Task: estimate the transition-state theory on rev-vdW-DF2//r2SCAN+rVV10 result for (dimethylamino)dimethyl(octyl)silane adsorbed on amorphous SiO2 surface bearing 4.1 OH groups per nm² (10 Pa gas pressure, 2.90 nm² cell) (remark: not checked against measurements; crowded by its periodic images; one patch of a glass that a learned potential made; the slab has a lower form).
Answer: common logarithm of the fraction of sites occupied by the intact molecule at equilibrium at 250 °C, disregarding reactions -4.1